Computed values

PET-OMat-S (machine-learned potential) run on HgGeF₆ (space group R3̄, #148), substitutional Ag on the Hg site, 1/4 substitution finished: energy of substitution = 1.20 eV
GGA-PBEsol run on CaNb2Ir2 (space group I4/mmm), neutral Ca-on-Ir antisite, 25-atom cell, from the pure elements finished: defect formation energy = 5.10 eV
GGA-PBEsol run on VH₄O₂Cl₂ (space group C2/m, #12) (remark: not the ground state) finished: highest spin moment of any atom = 2.304 Bohr magnetons
rVV10 run on TaWS₃Te (space group P1, #1) finished: density of states within about 0.4 eV of the Fermi energy = 0.474 states/eV per atom
DSH run on Ga₂Se₂Te (space group I4₁md, #109) finished: calculated maximum gap around the Fermi energy = 3.061 eV, calculated electronic gap between occupied and empty levels = 3.061 eV
HISS run on SrAu4ZnIn (space group I-4m2), (100) surface, 10.6 Å film (remark: doubtful) finished: density of states within about 0.2 eV of the Fermi energy = 0.256 states/eV per atom
r²SCAN run on (110) TaMo₁₀ surface (space group C2/m, #12), 4.1-Å-thick slab finished: mean nearest-neighbour (NN) spacing = 2.438 Å, slab thickness between the outermost nuclei = 3.120 Å, shortest interatomic distance d_min = 2.370 Å
r²SCAN run on SrScCuSeTe2 (space group Cmcm), (110) surface, 4.0 Å film finished: E_vac − E_VBM = 4.87 eV
HSE06+D3 run on Sn₂SSe₃ (space group R3̄m, #166) finished: calculated smallest direct gap = 1.313 eV
GGA-PBEsol run on chromium triiodide (CrI₃), substitutional Mn on the Cr site in a sheet, 1/8 substitution finished: workfunction = 5.23 eV
LDA run on InAlTe₃ (space group R3m, #160), substitutional Sn on the Al site, 1/7 substitution finished: density of states within about 0.4 eV of the Fermi energy = 0.321 states/eV per atom
HSE run on Pb₃Mn₃P₂TeO₁₄ (space group P321, #150), neutral Te-on-Pb antisite, 46 atoms per supercell (remark: not the ground state) finished: calculated maximum gap around the Fermi energy = 2.961 eV, calculated electronic gap between occupied and empty levels = 2.961 eV, net spin magnetization integrated over the cell = 30 Bohr magnetons, highest spin moment of any atom = 4.315 Bohr magnetons
r²SCAN run on Ti₂Nb₃Ru₅, (100)-oriented film, ~13 Å thick ({211} of the parent cubic lattice), outermost Ru replaced by Ni finished: workfunction = 3.93 eV
r²SCAN run on MgCo2B2 (space group I4/mmm) finished: density of states within about 0.4 eV of the Fermi energy = 0.309 states/eV per atom
HSE run on IGZO (InGaZnO₄) (space group R3m, #160), substitutional Hg on the In site, 1/4 substitution (remark: doubtful: it includes the strain energy of another functional's geometry) finished: energy of substitution = 5.41 eV
GGA-PBEsol run on CdSn3Se4 (space group P4/mmm), (110) surface, 11.8 Å film finished: density of states within about 0.2 eV of the Fermi energy = 0.046 states/eV per atom